## bare low-quartz SiO₂(0001) closed by Si-O-Si bridges, band of the antisymmetric Si-O stretch of O bonded to two Si (one mode per cell) at the reacting site after the step SiMe3(NMe2) → SiMe3* + NMe2*, 1.4 nm² supercell
rev-vdW-DF2 results
remark: the product may have lower forms
mean length of the stretching bonds: 1.620 Å